First-principles data

Cs4 S7 Sb4 Te1 [#2] by r2SCAN+rVV10 -> bulk modulus 18 GPa
Cd2CoTeO6 [P21/c] by r2SCAN+U -> bulk modulus 161 GPa